We ran RPBE on trigonal GeO₈Si₃ (P321) (12% unlike-species pairs, P321 ordering) (remark: doubtful: it includes the strain energy of another functional's geometry) and found that its energy relative to the P3 order is -5.276 meV/atom.